Within r2SCAN meta-GGA, Rb2NaErF6 (space group Fm-3m, no. 225) (remark: has imaginary modes) is found to have a static dielectric constant κ of 9.7.
Within r2SCAN meta-GGA, Rb2UO4 (rubidium uranate) (space group I4/mmm, no. 139) is found to have a static dielectric constant κ of 11.3.
BaAg(SeO3)2 (space group C2/c, no. 15) was studied in r²SCAN and HSE06, where its static dielectric constant κ equals 8.1.
Y3CuGeS7 (space group P63) was studied in r2SCAN meta-GGA, where its static dielectric constant κ equals 15.2.
Within r²SCAN and HSE06, BaLaCuO2(BO3) (space group P4bm, no. 100) is found to have a static dielectric constant κ of 16.2.
bismoclite (bismuth chloride oxide) was studied in r²SCAN and r²SCAN+rVV10, where its static dielectric constant κ equals 41.2.
Bi4Sb2S9 (space group C2/c, no. 15) was studied in r²SCAN and r²SCAN+rVV10, where its static dielectric constant κ equals 33.6.
CaAg2O4 (space group I41/a, no. 88) was studied in r2SCAN meta-GGA, where its static dielectric constant κ equals 11.5.
BaLa2MnS5 (space group I4/mcm) was studied in r²SCAN and HSE06, where its static dielectric constant κ equals 21.5.
Within r²SCAN and r²SCAN+rVV10, Ba2Sr2BiSbO (space group I4mm, no. 107) is found to have a static dielectric constant κ of 22.5.
SrMn(PO4)2 (space group C2/m, no. 12) was studied in r²SCAN+U and HSE06, where its static dielectric constant κ equals 12.7.
Sr2CaO3 (space group P-3m1, no. 164) was studied in r2SCAN meta-GGA, where its static dielectric constant κ equals 16.4.
layered LiRhO2 was studied in r2SCAN meta-GGA, where its static dielectric constant κ equals 21.3.
Within r2SCAN meta-GGA, MgIn2O4 (magnesium indium oxide) (space group P4122, no. 91) is found to have a static dielectric constant κ of 10.2.
BTe (space group R-3m, no. 166) was studied in r²SCAN and r²SCAN+rVV10, where its static dielectric constant κ equals 8.9.
TlSmS2 (space group R-3m) was studied in r²SCAN and r²SCAN+rVV10, where its static dielectric constant κ equals 21.9.